First-principles data

DFT-r2SCAN predicts that germanium(II) fluoride (space group P212121) has an electron effective mass for density of states calculations of 2.62 m₀, an electron effective mass in the lightest direction of 0.83 m₀, a m*_e along the heaviest axis of 3.12 m₀, a splitting between the lowest and next conduction bands at the conduction band minimum of 0.26 eV, a DOS effective mass m_d* for holes of 2.11 m₀ and a smallest principal effective mass of holes of 1.92 m₀.
a learned potential, which relaxed it where DFT didn't predicts that YZrPS (space group R3m) has a MLIP equilibrium volume V_0 of 19.53 Å³/atom, a MLIP formation energy of the MLIP-relaxed structure of -1.845 eV/atom and an energy above hull after MLIP-only relaxation of 82 meV atom⁻¹.